Calculated properties

When HfZr₅CN₅ (space group No. 156) is calculated with DFT (PBE), the density of states within about 0.4 eV of the Fermi level is 0.298 states/eV per atom.
When V₃Nb₂TaN₆ (space group No. 6) (-3% uniaxial deformation along [010], cell otherwise fixed) is calculated with DFT (PBE), the density of states within about 0.4 eV of the Fermi level is 0.159 states/eV per atom.
We ran PBE+D3(BJ) on ordered ReS₀.₅Se₁.₅ (space group No. 164) and found that its density of states within about 0.4 eV of the Fermi level is 0.687 states/eV per atom, its shear modulus (Hill average) is 33.68 GPa, its Young's modulus (Hill average) is 80.71 GPa, its elastic constant C11 is 118.7 GPa, its elastic constant C12 is -12.21 GPa and its elastic constant C13 is 30.81 GPa.
We ran r2SCAN meta-GGA on orthorhombic TiNiSi (space group Pnma) (-1.5% biaxial strain in the (010) plane) and found that its density of states within about 0.4 eV of the Fermi level is 0.485 states/eV per atom, its energy relative to the unstrained cell is 5.954 meV/atom and its mean in-plane stress, positive in tension is -4.894 GPa.
We ran r2SCAN meta-GGA on Sn₆Cu₂Au₃Co (space group No. 164) and found that its density of states within about 0.4 eV of the Fermi level is 0.416 states/eV per atom.
We ran optB88-vdW on Re2V2S7Se (space group Pm) and found that its density of states within about 0.4 eV of the Fermi level is 0.547 states/eV per atom.
When Rb4Au7Sn2 (space group R-3m) (-0.75% uniaxial strain along [0001]) is calculated with r2SCAN meta-GGA, the density of states within about 0.4 eV of the Fermi level is 0.250 states/eV per atom, the energy relative to the unstrained cell is 0.256 meV/atom and the uniaxial stress, positive in tension is -0.321 GPa.
When Os₂Ti (space group No. 194) is calculated with r2SCAN meta-GGA, the density of states within about 0.4 eV of the Fermi level is 0.958 states/eV per atom.
When InRu₆La₂Si₃ (space group No. 25) (uniaxial [001] strain of +1.5%) is calculated with RPBE, the density of states within about 0.4 eV of the Fermi level is 0.807 states/eV per atom.
We ran DFT (PBE) on Ru₃Ta (space group No. 166) and found that its density of states within about 0.4 eV of the Fermi level is 1.117 states/eV per atom and its energy relative to the Pm-3m structure is -1.25 meV/atom.
We ran DFT (PBE) on Zr3CoNi4Si4 (space group Pm) and found that its density of states within about 0.4 eV of the Fermi level is 0.683 states/eV per atom.
When Ta2WMo3C6 (space group Cm) (+4.5% uniaxial strain along [001]) is calculated with DFT (PBEsol), the density of states within about 0.4 eV of the Fermi level is 0.446 states/eV per atom.
When FeB-type HfSi (space group No. 62) is calculated with r2SCAN meta-GGA, the density of states within about 0.4 eV of the Fermi level is 0.245 states/eV per atom.
When Co₇Ti₄Ge₆ (space group No. 229) (keeping the Zr₄Co₇Ge₆ lattice) is calculated with r2SCAN meta-GGA, the density of states within about 0.4 eV of the Fermi level is 0.640 states/eV per atom.
When Cr₃MoO₈ (space group No. 65) (under 1.5 GPa) is calculated with r2SCAN meta-GGA, the density of states within about 0.4 eV of the Fermi level is 0.248 states/eV per atom, the spin polarisation near the Fermi level is 92.47 % and the largest spin moment on one atom is 2.623 μB.
When V₂H (space group No. 141) ((001) plane strained biaxially by -2%) is calculated with DFT (PBEsol), the density of states within about 0.4 eV of the Fermi level is 0.682 states/eV per atom and the mean in-plane stress, positive in tension is -9.291 GPa.